B3LYP-D4/C-PCM with no outer waters run on aqueous [Co(C2H7NO)2(H2O)2]³⁺, octahedral, singlet, ligand bound by 2 alcohol OH and 2 amine N, protonated at coordinated alcohol O ×2; ligand, in any protonation state: ethanolamine finished: harmonic frequency of the highest-energy normal mode = 3782 cm^-1